{"formula": "cadmium(II) telluride (001) surface", "sg": "Pmmn, orthorhombic", "case": "13.8 Å thick layer", "xc": "PBEsol+D3", "remark": "doubtful: it includes the strain energy of another functional's geometry", "γ_surf [J m-2]": 0.45}
{"formula": "Ba₃Y₂O₆ (101) surface", "sg": "I4/mmm, tetragonal", "case": "12.8 Å thick layer", "xc": "DFT-LDA", "remark": "doubtful: it includes the strain energy of another functional's geometry", "γ_surf [J m-2]": 0.82}
{"formula": "Mg₂CdZnO₄", "sg": "P4/mmm, tetragonal", "case": "neutral missing Mg atom (site 2 of 2), periodic cell with 32 atoms", "xc": "DFT-LDA", "largest atomic spin magnetic moment [μ_B]": 0.000}
{"formula": "Mn4GaAl", "sg": "Cmmm", "xc": "SevenNet-l3i5 (machine-learned potential)", "remark": "doubtful: it relaxed to a cell whose proportions differ from the given one's by over 8%", "formation energy per atom [eV/atom]": -0.17}
{"formula": "GaB₂P₂Sb (112̄0) surface", "sg": "P3m1, trigonal", "case": "3.6 Å thick layer", "xc": "PET-MAD-S 1.6 (machine-learned potential)", "γ_surf [J m-2]": 0.73}
{"formula": "MgTi₂Ga₂ (101) surface", "sg": "P4/mbm, tetragonal", "case": "9.2 Å thick layer", "xc": "r2SCAN meta-GGA", "γ_surf [J m-2]": 1.86}
{"formula": "Mg₅Zn₃O₈", "sg": "P2/m, monoclinic", "case": "Mg-site Li (site 2 of 3), sublattice concentration 1/10", "xc": "HSE06 hybrid DFT", "theoretical largest eigenvalue gap in the neighborhood of the Fermi level [eV]": 4.361, "theoretical HOMO-LUMO energy gap ΔEHL [eV]": 0.000, "total spin magnetic moment of the cell [μ_B]": 1, "largest atomic spin magnetic moment [μ_B]": 0.119}
{"formula": "Ca₃Ag₂Ge₄ (010) surface", "sg": "C2/m, monoclinic", "case": "8.7 Å thick layer", "xc": "GGA-PBEsol", "γ_surf [J m-2]": 0.91}
{"formula": "sodalite-type C4A3", "case": "Al-site Hg, sublattice concentration 1/12", "xc": "PBEsol+D3(BJ)", "theoretical largest eigenvalue gap in the neighborhood of the Fermi level [eV]": 3.053, "theoretical HOMO-LUMO energy gap ΔEHL [eV]": 0.000}
{"formula": "InGaSeS", "sg": "Ima2", "xc": "HSE06 hybrid DFT", "theoretical E_gap [eV]": 0.35}
{"formula": "KGdS₂", "sg": "R3̄m, rhombohedral", "case": "S-site N, with 3.85% nitrogen", "xc": "GGA-PBEsol", "remark": "doubtful: the differences between the cells may be largely numerical noise or rounding", "mean dopant–neighbour distance over the 3 closest atoms [angstrom]": 2.248}
{"formula": "MgNbCo₂ (110) surface", "sg": "Fm3̄m, cubic", "case": "6.3 Å thick layer", "xc": "GGA-PBEsol", "density of states N(E) averaged over approximately EF ± 0.2 eV [states/eV per atom]": 0.835, "largest atomic spin magnetic moment [μ_B]": 0.000}